First-principles data

At the rev-vdW-DF2 level, the elementary step TaNI* → TaI* + N* over the nitrogen-terminated (10-11) facet of ε-phase TaN (remark: the saddle has no imaginary mode on a rigid slab) shows a d_TS(Ta-N), breaking bond of 3.46 Å, a Bader charge on the adsorbate in the transition state (net) of -0.65 e and a zero-point vibrational energy correction to the forward reaction barrier of -0.03 eV.